| Formula | Space group | System | Method | Remark | Result |
|---|---|---|---|---|---|
| NiAs-type CrSb | P63/mmc | spins alternating (0001) planes | DFT-PBE | doubtful | mean density of states in a window of roughly ±0.4 eV centred on E_F 0.361 states/eV per atom |
| NaFeMnO4 | Imma | - | DFT-PBEsol | - | mean density of states in a window of roughly ±0.4 eV centred on E_F 0.345 states/eV per atom; spin polarization near E_F -9.62 %; largest local magnetic moment (spin contribution) 3.831 μ_B |
| tantalum chloride (TaCl4) | P4/mcc | - | DFT-r2SCAN | doubtful | mean density of states in a window of roughly ±0.4 eV centred on E_F 0.077 states/eV per atom |
| intermetallic CoPt3Ni2Cu6 | Pmm2 | +2.4% biaxial strain parallel to (100), zero out-of-plane strain | DFT-PBEsol | - | mean density of states in a window of roughly ±0.4 eV centred on E_F 0.851 states/eV per atom; spin polarization near E_F -22.34 %; largest local magnetic moment (spin contribution) 1.706 μ_B; half-trace of the in-plane stress tensor (compression negative) 9.618 GPa |